First-principles data

compound  symmetry  theory  result
NiTa₂O₆  P321, #150  r2SCAN+U, with HSE06's ε∞  highest zone-centre phonon wavenumber with the longitudinal-optical (LO) correction 887 1/cm; refractive index for light polarised along the slowest principal axis 2.29
Ti₂Ta₃V₃O₁₆  P1, #1  r2SCAN, with HSE06's ε∞  highest zone-centre phonon wavenumber with the longitudinal-optical (LO) correction 857 1/cm; refractive index for light polarised along the slowest principal axis 2.36
SrMn(CO₃)₂  P1̄, #2  r2SCAN+U, with HSE06's ε∞  highest zone-centre phonon wavenumber with the longitudinal-optical (LO) correction 1569 1/cm; inverse effective dielectric constant (1/ε_∞ − 1/ε_0) 0.262
MgV₂O₄  I4₁/a, #88  r2SCAN+U, with HSE06's ε∞  highest zone-centre phonon wavenumber with the longitudinal-optical (LO) correction 749 1/cm; refractive index for light polarised along the slowest principal axis 2.08
Ba2CuO3  Immm  r2SCAN+U, with PBEsol+U's ε∞  highest zone-centre phonon wavenumber with the longitudinal-optical (LO) correction 530 1/cm
Ca₈Cr₃RhV₄O₂₄  P1̄, #2  r2SCAN+U, with HSE06's ε∞  highest zone-centre phonon wavenumber with the longitudinal-optical (LO) correction 791 1/cm; refractive index for light polarised along the slowest principal axis 2.55
AlCrV₂O₈  P1̄, #2  r2SCAN+U, with HSE06's ε∞  highest zone-centre phonon wavenumber with the longitudinal-optical (LO) correction 1022 1/cm; birefringence Δn at zero frequency 3.70
TiNbVO₆  P2₁, #4  r2SCAN, with HSE06's ε∞  highest zone-centre phonon wavenumber with the longitudinal-optical (LO) correction 847 1/cm; refractive index for light polarised along the slowest principal axis 2.46
LaFeF₆  R3̄, #148  r2SCAN+U, with HSE06's ε∞  highest zone-centre phonon wavenumber with the longitudinal-optical (LO) correction 591 1/cm; birefringence Δn at zero frequency 0.24
LiO₃  Imm2, #44  r2SCAN, with HSE06's ε∞  highest zone-centre phonon wavenumber with the longitudinal-optical (LO) correction 1103 1/cm; inverse effective dielectric constant (1/ε_∞ − 1/ε_0) 0.222
MnVO₃  Cc, #9  r2SCAN+U, with HSE06's ε∞  highest zone-centre phonon wavenumber with the longitudinal-optical (LO) correction 760 1/cm; refractive index for light polarised along the slowest principal axis 2.70
Ca₄Al₃CrSiBO₁₄  P1, #1  r2SCAN+U, with HSE06's ε∞  highest zone-centre phonon wavenumber with the longitudinal-optical (LO) correction 1109 1/cm
Ag2CuO4  P21/c  r2SCAN+U, with HSE06's ε∞  highest zone-centre phonon wavenumber with the longitudinal-optical (LO) correction 639 1/cm
MnTi₂O₅  Cmcm, #63  r2SCAN+U, with HSE06's ε∞  highest zone-centre phonon wavenumber with the longitudinal-optical (LO) correction 845 1/cm; birefringence Δn at zero frequency 1.03
CuTa₂O₆  P2₁/c, #14  r2SCAN+U, with HSE06's ε∞  highest zone-centre phonon wavenumber with the longitudinal-optical (LO) correction 910 1/cm; birefringence Δn at zero frequency 0.46
Ni₂Ge₃O₈  C2/m, #12  r2SCAN+U, with HSE06's ε∞  highest zone-centre phonon wavenumber with the longitudinal-optical (LO) correction 768 1/cm